Calculated properties

formula & case & method & remark & E$_{t}$ − E$_{v}$ (+5/+4), a-In$_{2}$O$_{3}$ [eV] \\
\hline
C_O with added H near the a-HfO$_{2}$/a-In$_{2}$O$_{3}$ interface & 2.3 Å from interface 1 on the amorphous In$_{2}$O$_{3}$ side & HSE06 & one site in one model; one charge is only metastable; a nearby site is lower; a lower state of another sort isn't counted; includes a wider rearrangement of the stack; an unsure charge correction; this method missed its lab check & 4.26 \\